Computed values

compound, space group, functional, result
Mo2Fe3Si, P63/mmc, r²SCAN, Mo 4d PDOS at E_F (states/eV/Mo atom) 0.63; Fe 3d PDOS at E_F (states/eV/Fe atom) 0.50; Si 3p PDOS at E_F (states/eV/Si atom) 0.10
MgPdCuAg, F-43m, r²SCAN, Pd 4d PDOS at E_F (states/eV/Pd atom) 0.19; Cu 3d PDOS at E_F (states/eV/Cu atom) 0.091; Ag 4d PDOS at E_F (states/eV/Ag atom) 0.043
Mg7Rh2Sn2, Immm, r²SCAN, Rh 4d PDOS at E_F (states/eV/Rh atom) 0.34; Sn 5s PDOS at E_F (states/eV/Sn atom) 0.035; Sn 5p PDOS at E_F (states/eV/Sn atom) 0.51
LaPdSn3, Pmn2_1, r²SCAN, La 5d PDOS at E_F (states/eV/La atom) 0.27; La 4f PDOS at E_F (states/eV/La atom) 0.091; Pd 4d PDOS at E_F (states/eV/Pd atom) 0.091; Sn 5s PDOS at E_F (states/eV/Sn atom) 0.034; Sn 5p PDOS at E_F (states/eV/Sn atom) 0.21